DFT results

r²SCAN+D3(BJ)+SOC run on tetragonal MoRh2Al (P4/mmm) finished: cell volume per atom = 14 Å3/atom
DFT (PBEsol) run on gamma-Sr2GeSe4 (remark: doubtful) finished: direction-averaged hole mass mh (harmonic mean) = 0.654 m0
HSE06 hybrid DFT run on InGaPAs (Pmm2) finished: enthalpy of formation = -0.4 eV atom⁻¹
MACE-MPA-0 (machine-learned potential) run on Y5ScGa2O2 (Amm2) finished: GH = 44.41 GPa, modulus of elasticity (Hill average) = 111.1 GPa, maximum phonon frequency at Γ (simulation cell) = 277.1 cm^-1, mixing enthalpy with respect to Cmcm Y3GaO and Cmcm Sc3GaO = 1.843 meV/atom, ν_VRH = 0.251, polycrystalline longitudinal elastic wave velocity vl = 4.991 km/s
r2SCAN meta-GGA run on Sc2ZrS (C2/m) finished: Debye temperature ΘD from the average sound velocity = 288.1 K
r²SCAN+D3(BJ) run on monoclinic Hf2ZrSe6 (C2/m), 2D slab, number of layers: 2 finished: average nearest-neighbor distance ⟨dNN⟩ = 2.666 angstrom, distance between the outermost atomic planes = 9.352 angstrom, average layer-to-layer distance = 6.221 angstrom
r²SCAN+rVV10 run on rhombohedral CrMoF6 (R-3) finished: computed maximum bandgap in the neighbourhood of the Fermi energy = 1.731 eV, computed E_gap (HOMO-LUMO) = 1.731 eV
r²SCAN+D4 run on AgC4N3 (Ima2), sheet, 1 layer finished: computed minimum direct band gap = 3.745 eV
MACE-MPA-0 (machine-learned potential) run on orthorhombic CoNi2Te2(010) (Ibam), film 20.7 angstroms in thickness finished: surface energy σ = 0.2 J m⁻²
DFT-LDA run on tetragonal YNiP2 (I-4m2), Se_P center, 1 in every 18 substituted finished: near-Fermi-level density of states (DOS, window half-width ≈ 0.4 eV) = 0.320 states/eV per atom
r2SCAN meta-GGA run on hexagonal ScTi3In3(10-10) (P63/m), film 14.2 angstroms in thickness finished: E_vac − EF = 3.7 eV
HSE06 hybrid DFT run on KAuCdS2 (P2/c), (010) surface, 21.4 Å film finished: surface energy σ = 0.4 J m⁻²
HISS run on orthorhombic Ag2CrGaF8(010) (Cmmm), film 11.4 angstroms in thickness finished: electron affinity = 3.7 eV
rVV10 run on NaTaBr6 (C2/m) (remark: without LO-TO splitting) finished: top zone-centre optical mode = 217 cm^-1
HSE06 hybrid DFT run on Zn13Al2 (R-3m), neutral H interstitial, 30-atom cell, Al-rich (remark: doubtful: it includes the strain energy of another functional's geometry) finished: energy of formation = 1.5 eV
SCAN+rVV10 run on triclinic ZnInGa3 (P1), Cd_Zn center, 1 in every 5 substituted (remark: doubtful: it includes the strain energy of another functional's geometry) finished: ΔE_sub = 0.2 eV